Computed values

| compound | space group | case | method | remark | axial ⁹¹Zr hyperfine coupling b (A∥ = a + 2b) [MHz] |
|---|---|---|---|---|---|
| HfZrO4 | Pc | W on Hf's site next to a vacancy of O, polar orthorhombic phase, Hf and Zr in alternate (001) planes, charge +1, spin 1/2, on the O site with 2 Hf and 2 Zr at a mean 2.19 Å, about C1 symmetry, nucleus: Zr with 7 O at 2.02 to 2.27 Å, 3.44 Å from the atom with the most spin | HSE | hardly checked against measurements for such a metal; the isotropic part lacks core polarization | -0.48 |
| monoclinic zirconium dioxide | P2₁/c, no. 14 | Si replacing Zr neighboring Si replacing Zr, charge -1, spin 1/2, about C1 symmetry, nucleus: Zr with 7 O at 2.07 to 2.26 Å, 3.37 Å from the atom with the most spin | r2SCAN on HSE06 geometries | hardly checked against measurements for such a metal; this charge is never the stable one; the orbital term is left out, and may be large; the isotropic part lacks core polarization; in a test radical the isotropic part was over 25% off the all-electron value | -4.56 |